DFT results

Q: What does HSE06 give for trigonal Al2TaC3 (space group P-3m1) (remark: without LO-TO splitting)?
A: The highest-frequency Γ mode without LO–TO splitting is 707 cm-1.